r2SCAN+rVV10 gives one Ne atom in porous organosilicate glass (SiCOH) with two methyl groups to three Si (modelled as Si27C18O45H54) (at one cell's lowest site, centred 2.82 Å from the nearest atom of the undisturbed glass, closest contact Ne to H 2.83 Å) (remark: not checked against measurements; the glass is a bond-switching model) a solution energy (from the free gas, negative if bound) of -0.14 eV and a zero-point correction to the solution energy of 0.01 eV.
HSE06 on r2SCAN geometries predicts that an Cu atom dissolved interstitially in amorphous GeO2 (q = 0, ensemble mean over amorphous models, lowest-energy site in each) (remark: not checked against measurements; a learned potential made the glass) has a solution energy (against a free Cu atom) of -1.74 eV.
PBE0-D3(BJ) on r2SCAN+rVV10 geometries gives one He atom in low-density amorphous SiO2 (at the minimum-energy site of one simulation cell, centre 3.04 Å from the closest atom of the guest-free glass, closest contact He···O = 3.04 Å) (remark: not checked against measurements; the glass is a bond-switching model) a solution energy (from the free gas, negative if bound) of -0.05 eV.
rev-vdW-DF2 on r2SCAN+rVV10 geometries gives one CH4 molecule in phosphosilicate glass with one P to eight Si (modelled as Si32P4O74) (at one cell's lowest site, centred 2.99 Å from the nearest atom of the undisturbed glass, closest contact H to O 2.53 Å) (remark: not checked against measurements; the glass is a bond-switching model) a solution energy (from the free gas, negative if bound) of -0.26 eV.
PBE0-D3(BJ) on r2SCAN+rVV10 geometries predicts that one triplet O2 molecule in hydrogenated amorphous carbon (a-C:H, 36 at.% H, C96H54 cell) (at the minimum-energy site of one simulation cell, centre 2.17 Å from the closest atom of the guest-free glass, closest contact O···H = 2.18 Å) (remark: not checked against measurements; the glass is a bond-switching model; the search can miss sites where the gas takes an electron or reacts) has a solution energy (from the free gas, negative if bound) of 0.26 eV.
r2SCAN on r2SCAN+rVV10 geometries predicts that one NH3 molecule in Si36N22C28H54 model of a-SiCN:H at 39 at% H (deepest energy well in a single cell, centered 2.51 Å from the closest atom of the undisturbed matrix, with a closest H–H contact of 2.26 Å) (remark: not checked against measurements; the glass is a bond-switching model) has a solution energy (from the free gas, negative if bound) of -0.29 eV.
r2SCAN+rVV10 on rescaled r2SCAN geometries predicts that O in an interstitial position (O_i) in AlRu [Pm-3m] (ground-state configuration, O adjacent to 2 Al and 4 Ru, for H2O reacting to give dissolved O and free H2) (remark: not checked against measurements) has a solution energy (without zero-point energy) of 1.40 eV and a solution energy (with zero-point energy from r2SCAN) of 1.19 eV.
r2SCAN on r2SCAN+rVV10 geometries gives one Ar atom in non-crystalline Al2O3 (at the minimum-energy site of one simulation cell, centre 2.31 Å from the closest atom of the guest-free glass, closest contact Ar···O = 2.54 Å) (remark: not checked against measurements; a learned potential made the glass) a solution energy (from the free gas, negative if bound) of 1.41 eV.
PBEsol on r2SCAN geometries predicts that an Sn atom dissolved interstitially in amorphous Ta4N5 (optimized from starting points in the largest free-volume pockets, avg. over sites) (remark: not checked against measurements; a learned potential made the glass; the glass settled further at some sites) has a solution energy (against bulk Sn) of 1.50 eV.
DD-PBE0 on r2SCAN geometries predicts that an interstitial Zn atom in amorphous hydrogenated silicon carbonitride, a-SiCN:H, containing 39 at.% H (q = 0, ensemble mean over amorphous models, lowest-energy site in each) (remark: not checked against measurements; the glass is a bond-switching model) has a solution energy (against a free Zn atom) of -0.41 eV.
rev-vdW-DF2 on r2SCAN+rVV10 geometries predicts that one NH3 molecule in borophosphosilicate glass (BPSG) with 3 B and 2 P atoms per 14 Si atoms (Si28B6P4O75 cell) (at the minimum-energy site of one simulation cell, centre 2.17 Å from the closest atom of the guest-free glass, closest contact N···B = 1.67 Å) (remark: not checked against measurements; the glass is a bond-switching model) has a solution energy (from the free gas, negative if bound) of -1.03 eV.
RPBE on r2SCAN geometries gives a substitutional Pt impurity at the N site (PtN) in Ti2N [P4_2/mnm] (chemical-potential range limited by precipitation of the pure elements or by vacancies forming spontaneously, without other compounds as competing phases) (remark: not checked against measurements) a solution energy (Ti-rich, Pt from bulk Pt) of 2.29 eV and a solution energy (N-rich, Pt from bulk Pt) of 5.84 eV.